| crystal | space group | system | theory | result |
|---|---|---|---|---|
| MnP-type nickel germanide | - | (011) surface plane, no spin | r²SCAN | electron work function 4.74 eV |
| As$_4$Sn$_2$Ti | I4/mmm | - | r2SCAN+rVV10 | mass density 6.17 g/cm^3; energy above the convex hull of competing phases 285 meV atom⁻¹; crystal binding energy relative to isolated atoms 3.52 eV/atom; total DOS at the Fermi energy 0.49 per eV per atom |
| Zn2TeSe | P-4m2 | gap: G0W0, wavelength: 480, thickness: 500 | r2SCAN with independent particles and G0W0's gap, where absorption reaches 1 per μm | absorption onset (α = 1 μm⁻¹) 2.34 eV |
| CFe$_2$Ho$_2$Mn$_2$NSi$_2$ | C2/m | - | r²SCAN | formation enthalpy -0.69 eV/atom |
| Hf$_3$P$_4$Pd$_4$ | Pm | (111) surface plane | r²SCAN | surface energy per unit area 1.44 J/m2 |
| Ga$_7$Ge$_2$ | C2/m | - | r²SCAN | formation enthalpy 0.06 eV/atom |
| Sr2TiSiO6 | P21/c | - | r2SCAN+rVV10 | formation enthalpy -3.34 eV/atom |
| Na2FeOsO6 | P21/c | - | r2SCAN+U | magnetic moment 0.40 μ_B/atom |
| N$_4$Si$_2$Zr | R$\bar{3}$m | - | r²SCAN | mass density 4.28 g/cm^3; energy above the convex hull of competing phases 267 meV atom⁻¹; crystal binding energy relative to isolated atoms 6.07 eV/atom |
| delta-aluminium oxyhydroxide | Pmn2$_1$ | (010) surface plane | r2SCAN+rVV10 | IP 5.20 eV |
| Fe$_3$SiSn | P4/nmm | - | r²SCAN | formation enthalpy -0.10 eV/atom |
| Ca$_3$GeS | Cmcm | - | r2SCAN+rVV10 | atomic volume 27.1 Å³ per atom |